* amorphous Al₂O₃ with 7.2 OH per 100 Å² of surface, reaction C2H5S* → C2H4 + S* + H* at a full inhibitor layer of ethanethiol (bound by EtSH + OH* → C2H5S* + H2O; 4.5 per nm²), 1.11 nm² supercell: transition-state theory on ωB97M-V//r2SCAN+rVV10 (remark: r2SCAN+rVV10 missed its lab check on layers' densities and losses; one patch of a glass that a learned potential made; the slab has a lower form; with estimated vibrations) log10 of the rate constant of the forward reaction in s⁻¹ (250 °C) -10.8
* amorphous SiO2 with 4.1 Si-CH3 per nm², recoil ejection of H from the surface, T = 0 K, cell area A = 1.45 nm², outward recoil ⊥ surface, outermost H bound to 1 surface C: PBEsol on r2SCAN geometries (remark: not checked against measurements; a learned potential made the glass) frozen-atom removal energy (to take neutral H far away with every atom frozen) 5.08 eV
* amorphous Ga2O3, O atom (bonded to 3 Ga; 1.80 Å from the defect) at an O vacancy holding two H (charge +2; as one H on metal and a hydroxyl; the missing O was bonded to 3 Ga; nearest metals Ga at 1.8 Å, Ga at 1.8 Å, Ga at 2.6 Å, Ga at 3.1 Å and Ga at 3.5 Å): r²SCAN (remark: such values missed their lab check; a learned potential made the glass; the sign means little, as η is near 1) quadrupole coupling C_Q of ¹⁷O 3.92 MHz, field-gradient asymmetry η 0.95
* (1̄11)-oriented monoclinic ZrO₂ after surface hydroxylation (4.5 × 10¹⁴ OH/cm² in bridging sites), C atom (bonded to 3 H and Si; one of 6 alike) of intact adsorbed SiMe3(NHSiMe3), at a coverage of 0.75/nm²: r2SCAN ΔSCF on r2SCAN+rVV10 geometries (remark: its lab check passed, but had no case like this; a bond of the surface opens) core-level C 1s binding energy (from the vacuum level of the adsorbate-free surface, calibrated to one measured line) 289.20 eV
* an adlayer of NH2 on Mo(110), 1.12 nm² cell: rev-vdW-DF2 work function (0.9 per nm²) 4.52 eV, mean Bader charge per adsorbate (0.9 per nm²) -0.51 e, work function (3.6 per nm²) 3.75 eV, mean Bader charge per adsorbate (3.6 per nm²) -0.53 e, work function (5.3 per nm²) 3.30 eV, mean Bader charge per adsorbate (5.3 per nm²) -0.54 e
* wurtzite AlN co-doped with B (16.7% of cation sites) and Y (16.7% of cation sites), fully relaxed, single Al₃₂B₈Y₈N₄₈ SQS, single domain: r²SCAN (remark: not checked against measurements) elastic constant C11 253 GPa, elastic constant C12 109 GPa, elastic constant C13 110 GPa, elastic constant C33 282 GPa, elastic constant C44 97 GPa
* dissociation of adsorbed Ti(NH₂)F₂ into adsorbed Ti(NH)F₂ and H on the N/Ti-terminated TiN(100) surface: harmonic transition-state theory on RPBE//rev-vdW-DF2 log10 of the forward rate constant in s⁻¹ (200 °C) 3.9, log10 of the forward rate constant in s⁻¹ (300 °C) 5.4, log10 of the forward rate constant in s⁻¹ (400 °C) 6.5, log10 of the backward rate constant in s⁻¹ (300 °C, per site at unit coverages) 5.8
* gaseous Ti(NH2)⁻, triplet, anion of: amidotitanium: ωB97X-D3(BJ) zero-point energy 0.610 eV
* fragmentation of an isolated Si(SiH₃)₂ molecule into Si(SiH₃)⁻ and SiH₃ upon electron attachment: PBE0-D3(BJ)//ωB97X-D3(BJ) (remark: not checked against measurements) thermochemical threshold energy at 0 K 0.81 eV
* amorphous In-Ga-Zn oxide (In:Ga:Zn = 2:1:1), O atom (of a hydroxyl; neighbours In at 2.16 Å (which has 5 O), In at 2.22 Å (6 O); H at 0.980 Å; 0.98 Å from the defect) at interstitial H (charge +1; as a hydroxyl; nearest metals Zn at 2.5 Å, In at 2.6 Å, In at 2.7 Å, In at 2.9 Å and In at 3.2 Å): HSE06 ΔSCF on r2SCAN geometries (remark: a learned potential made the glass; without the cell's charged background, about 0.2 eV higher per unit of positive charge) core-level O 1s binding-energy shift (relative to its element's mean in the defect-free film) 1.72 eV
* gaseous WHCl3, name: trichlorohydridotungsten: PBE0-D3(BJ)//ωB97X-D3(BJ) (remark: not checked against measurements) vertical ionization energy 8.44 eV, adiabatic ionization energy 8.21 eV, vertical electron affinity 1.39 eV, adiabatic electron affinity 1.82 eV, anion vertical detachment energy 2.53 eV
* hexagonal rhenium (Re) (P6₃/mmc), Ta solute: RPBE on r2SCAN geometries (remark: the same calculation in r2SCAN missed its lab check on differences between solutes) equilibrium activation energy of diffusion by vacancies, from its most stable site 4.48 eV
* decomposition of MoOI₄* into MoI₄* and O* over the Mo/Si-terminated (110) facet of MoSi₂ in its tetragonal phase: harmonic transition-state theory on rev-vdW-DF2 (remark: this method missed its lab check on barriers) log10 of the forward rate constant in s⁻¹ (200 °C) 4.0, log10 of the forward rate constant in s⁻¹ (300 °C) 5.5, log10 of the forward rate constant in s⁻¹ (400 °C) 6.5, log10 of the backward rate constant in s⁻¹ (300 °C, per site at unit coverages) 0.4, log10 of the reaction probability per collision from the gas (300 °C) 0.0
* gaseous Al(NH2)2⁻, anion of: diamidoaluminium: ωB97M-V//ωB97X-D3(BJ) ground-state spin multiplicity 1
* the gas-phase dissociation SiMe3(SH) → SiMe3 + SH: ωB97M-V//ωB97X-D3(BJ) (remark: not checked against measurements) bond dissociation energy at 0 K 4.12 eV
* clean, 2×1-reconstructed (001) face of silicon, band of the As-H stretch of AsH2 bonded to Si (the lower in wavenumber of 2 such; one mode per cell) at the reacting site after the step AsH3(g) → AsH2* + H* (at the two atoms of one dimer (bare Si and bare Ge)), cell area 2.4 nm²: rev-vdW-DF2 (remark: the product may have lower forms) mean length of the stretching bonds 1.544 Å